Calculated properties

DFT (PBEsol) gives a (11-20)-oriented NaMoSO surface (R3m) (6.1 Å film) (remark: doubtful: the cells may differ in a second way, such as a distortion that only some of them made, so their differences needn't come from the stated change) a computed VBM–CBM gap of 0.00 eV.